Within r²SCAN+rVV10, amorphous Ge₀.₃₃S₀.₃Se₀.₂₉Si₀.₀₈ (remark: a learned potential made the glass) is found to have a density d of 3.67 g/cm^3.
amorphous Si95Ca5 oxynitride with 80% N was studied in r²SCAN+rVV10 (remark: a learned potential made the glass), where its volumetric mass density equals 2.967 g/cm^3, its elastic modulus (E) equals 209.028 GPa, its avg. CN of cations equals 4.129, its average bond length d_avg equals 1.788 Å and its formation energy per atom (E_form) equals -1.407 eV atom⁻¹.
amorphous O-Zn-Sn (20 at.% Zn and 20 at.% Sn, balance O) was studied in r²SCAN+rVV10 (remark: a learned potential made the glass), where its density ρ equals 6.31 g/cm^3.
Within a learned potential, amorphous silicon aluminum oxynitride (Si₀.₈₆Al₀.₁₄O₁.₂₁₉N₀.₄₇₄) is found to have a volumetric mass density of 2.574 g/cm^3, an atom density of 77.188 atoms/nm³ and a cation coordination number (average) of 4.010.
Within r²SCAN+rVV10, amorphous La₀.₃₇Sc₀.₂₄Ti₀.₂₃Zr₀.₁₆O₁.₆₉ (remark: a learned potential made the glass) is found to have a density d of 5.19 g/cm^3.
amorphous Ta₀.₈₈Zr₀.₁₂Ox was studied in r²SCAN+rVV10 (remark: a learned potential made the glass), where its volumetric mass density equals 7.349 g/cm^3, its elastic modulus (E) equals 95.204 GPa, its avg. CN of cations equals 5.718, its average bond length d_avg equals 1.977 Å and its formation energy per atom (E_form) equals -3.083 eV atom⁻¹.
Within r²SCAN+rVV10, amorphous Al₀.₅₆Si₀.₃P₀.₁₄O₁.₇₉ (remark: a learned potential made the glass; the cells have voids) is found to have a density d of 2.62 g/cm^3.
Within r²SCAN+rVV10, amorphous Hf80Zr11Mg9 oxynitride with 35% N (remark: a learned potential made the glass) is found to have a density d of 9.03 g/cm^3.
amorphous Ge23Sb22Sn8Se47 was studied in r²SCAN+rVV10 (remark: a learned potential made the glass), where its volumetric mass density equals 5.184 g/cm^3, its elastic modulus (E) equals 26.672 GPa, its average coordination number equals 2.893, its average bond length d_avg equals 2.610 Å and its formation energy per atom (E_form) equals -0.144 eV atom⁻¹.
Within r²SCAN+rVV10, amorphous Ti86La14 oxide (remark: a learned potential made the glass) is found to have a density d of 4.37 g/cm^3.
amorphous Zr63Al22Cu15 was studied in DFT (r2SCAN) (remark: a learned potential made the glass), where its volumetric mass density equals 6.075 g/cm^3, its average coordination number equals 12.123, its average bond length d_avg equals 3.039 Å and its formation energy per atom (E_form) equals -0.159 eV atom⁻¹.
amorphous Mg56Cu23P21 was studied in DFT (r2SCAN) (remark: a learned potential made the glass), where its volumetric mass density equals 3.118 g/cm^3, its average coordination number equals 10.607, its average bond length d_avg equals 2.869 Å and its formation energy per atom (E_form) equals -0.308 eV atom⁻¹.